Simulation summary

| Crystal | Symmetry | Case | Method | Result | experiment |
|---|---|---|---|---|---|
| tetragonal zinc antimonide ZnSb₂ | No. 92 | temperature: 300 | r²SCAN+rVV10 | c-axis phonon thermal conductivity κ_ph at T = 300 K (Boltzmann transport equation, r²SCAN meta-GGA) 5.11 W/(m·K) | - |
| cubic Sr₂AlNbO₆ (strontium aluminum niobate) | No. 225 | temperature: 300 | DFT-r2SCAN | c-axis phonon thermal conductivity κ_ph at T = 300 K (Boltzmann transport equation, r²SCAN meta-GGA) 9.06 W/(m·K) | - |
| monoclinic Si₂Te₃ (disilicon tritelluride) | No. 5 | temperature: 300 | r²SCAN+rVV10 | c-axis phonon thermal conductivity κ_ph at T = 300 K (Boltzmann transport equation, r²SCAN meta-GGA) 0.59 W/(m·K) | - |
| rhombohedral ordered Mg₀.₅Zn₀.₅O | No. 166 | temperature: 300, grain: 20 | DFT-r2SCAN | c-axis phonon thermal conductivity κ_ph at T = 300 K (Boltzmann transport equation, r²SCAN meta-GGA) 9.97 W/(m·K) | - |
| cubic ordered Mg₀.₇₅Zn₀.₂₅O | No. 221 | temperature: 300 | DFT-r2SCAN | c-axis phonon thermal conductivity κ_ph at T = 300 K (Boltzmann transport equation, r²SCAN meta-GGA) 22.88 W/(m·K) | - |
| KBaHfNbO6 | F-43m | temperature: 300 | DFT-r2SCAN | c-axis phonon thermal conductivity κ_ph at T = 300 K (Boltzmann transport equation, r²SCAN meta-GGA) 7.50 W/(m·K) | - |
| monoclinic lutetium hafnium sulfide Lu₂HfS₅ | No. 12 | temperature: 300 | r²SCAN+rVV10 | c-axis phonon thermal conductivity κ_ph at T = 300 K (Boltzmann transport equation, r²SCAN meta-GGA) 6.11 W/(m·K) | - |
| trigonal Dy₂O₂Se | No. 164 | temperature: 300 | DFT-r2SCAN | c-axis phonon thermal conductivity κ_ph at T = 300 K (Boltzmann transport equation, r²SCAN meta-GGA) 10.62 W/(m·K) | - |
| hexagonal sodium beryllium phosphide NaBeP | No. 187 | temperature: 300 | r²SCAN+rVV10 | c-axis phonon thermal conductivity κ_ph at T = 300 K (Boltzmann transport equation, r²SCAN meta-GGA) 6.22 W/(m·K) | - |
| monoclinic ordered WTe₀.₅S₁.₅ | No. 6 | temperature: 300 | r²SCAN+rVV10 | c-axis phonon thermal conductivity κ_ph at T = 300 K (Boltzmann transport equation, r²SCAN meta-GGA) 5.37 W/(m·K) | - |
| ZnSiN2 | I-42d | temperature: 300 | DFT-r2SCAN | c-axis phonon thermal conductivity κ_ph at T = 300 K (Boltzmann transport equation, r²SCAN meta-GGA) 57.65 W/(m·K) | - |
| Be2PdS3 | P42/mmc | temperature: 300 | DFT-r2SCAN | c-axis phonon thermal conductivity κ_ph at T = 300 K (Boltzmann transport equation, r²SCAN meta-GGA) 17.19 W/(m·K); κ_L(isotopically pure)/κ_L(natural) − 1 (r2SCAN, 300 K) 8.7 % | - |
| PdPtS2 | Pmmm | temperature: 300 | DFT-r2SCAN | c-axis phonon thermal conductivity κ_ph at T = 300 K (Boltzmann transport equation, r²SCAN meta-GGA) 41.31 W/(m·K) | - |
| Ba3V2Se8 | I-43d | temperature: 300 | DFT-r2SCAN | c-axis phonon thermal conductivity κ_ph at T = 300 K (Boltzmann transport equation, r²SCAN meta-GGA) 0.36 W/(m·K) | - |
| rhombohedral ZnAlON | No. 160 | temperature: 300, grain: 2 | DFT-r2SCAN | c-axis phonon thermal conductivity κ_ph at T = 300 K (Boltzmann transport equation, r²SCAN meta-GGA) 42.45 W/(m·K) | - |
| tetragonal AuAlGeTe₄ | No. 82 | temperature: 300 | r²SCAN+rVV10 | c-axis phonon thermal conductivity κ_ph at T = 300 K (Boltzmann transport equation, r²SCAN meta-GGA) 1.25 W/(m·K) | - |
| monoclinic W₃Te₄Se₂ | No. 15 | temperature: 300 | r²SCAN+rVV10 | c-axis phonon thermal conductivity κ_ph at T = 300 K (Boltzmann transport equation, r²SCAN meta-GGA) 2.02 W/(m·K) | - |
| orthorhombic calcium platinum oxide CaPt₃O₆ | No. 65 | temperature: 300 | DFT-r2SCAN | c-axis phonon thermal conductivity κ_ph at T = 300 K (Boltzmann transport equation, r²SCAN meta-GGA) 50.28 W/(m·K) | - |
| orthorhombic ordered HgAs₁.₅P₀.₅ | No. 19 | temperature: 300 | DFT-r2SCAN | c-axis phonon thermal conductivity κ_ph at T = 300 K (Boltzmann transport equation, r²SCAN meta-GGA) 0.51 W/(m·K) | - |
| cubic ZnPo (zinc polonide) | No. 216 | temperature: 300 | r²SCAN+rVV10 | c-axis phonon thermal conductivity κ_ph at T = 300 K (Boltzmann transport equation, r²SCAN meta-GGA) 10.88 W/(m·K) | - |
| TlCuZn2As2S6 | I-42m | temperature: 300 | DFT-r2SCAN | c-axis phonon thermal conductivity κ_ph at T = 300 K (Boltzmann transport equation, r²SCAN meta-GGA) 0.58 W/(m·K) | - |
| gamma-dimagnesium silicate | - | temperature: 300 | DFT-r2SCAN | c-axis phonon thermal conductivity κ_ph at T = 300 K (Boltzmann transport equation, r²SCAN meta-GGA) 33.18 W/(m·K); κ_lat/α_linear (r2SCAN, 300 K) 5.02 MW/m | Mg2SiO4 (forsterite, Pnma): thermal conductivity = 3.336 W/(m K) (ceramic) |
| cubic SnTe (tin monotelluride) | No. 198 | temperature: 300 | DFT-r2SCAN | c-axis phonon thermal conductivity κ_ph at T = 300 K (Boltzmann transport equation, r²SCAN meta-GGA) 0.42 W/(m·K) | SnTe (Fm-3m): thermal conductivity = 9.1 W/(m K) (300 K) |
| MgAlAsSe | R3m | temperature: 300 | r²SCAN+rVV10 | c-axis phonon thermal conductivity κ_ph at T = 300 K (Boltzmann transport equation, r²SCAN meta-GGA) 20.72 W/(m·K) | - |
| monoclinic CsAg₃Hg₂SnAs₄Se₁₂ | No. 5 | temperature: 300 | r²SCAN+rVV10 | c-axis phonon thermal conductivity κ_ph at T = 300 K (Boltzmann transport equation, r²SCAN meta-GGA) 0.28 W/(m·K) | - |
| rhombohedral RhBO₃ | No. 167 | temperature: 300 | DFT-r2SCAN | c-axis phonon thermal conductivity κ_ph at T = 300 K (Boltzmann transport equation, r²SCAN meta-GGA) 58.18 W/(m·K) | - |
| orthorhombic calcium tantalum oxide CaTa₂O₄ | No. 35 | temperature: 300 | DFT-r2SCAN | c-axis phonon thermal conductivity κ_ph at T = 300 K (Boltzmann transport equation, r²SCAN meta-GGA) 45.54 W/(m·K) | - |
| tetragonal Ag₂ZnSiTe₄ | No. 121 | temperature: 300 | DFT-r2SCAN | c-axis phonon thermal conductivity κ_ph at T = 300 K (Boltzmann transport equation, r²SCAN meta-GGA) 1.07 W/(m·K) | - |
| hexagonal WB₃As₅ | No. 186 | temperature: 300 | DFT-r2SCAN | c-axis phonon thermal conductivity κ_ph at T = 300 K (Boltzmann transport equation, r²SCAN meta-GGA) 26.75 W/(m·K) | - |
| wurtzite beryllia | No. 186 | temperature: 300, grain: 20 | r²SCAN+rVV10 | c-axis phonon thermal conductivity κ_ph at T = 300 K (Boltzmann transport equation, r²SCAN meta-GGA) 390.26 W/(m·K) | thermal conductivity = 2.5 W/(cm K) (approximate) |
| rhombohedral aluminum iridium selenide AlIrSe₃ | No. 160 | temperature: 300 | r²SCAN+rVV10 | c-axis phonon thermal conductivity κ_ph at T = 300 K (Boltzmann transport equation, r²SCAN meta-GGA) 2.68 W/(m·K) | - |
| monoclinic Cs₂RbAsTe₃ | No. 15 | temperature: 300 | r²SCAN+rVV10 | c-axis phonon thermal conductivity κ_ph at T = 300 K (Boltzmann transport equation, r²SCAN meta-GGA) 0.31 W/(m·K) | - |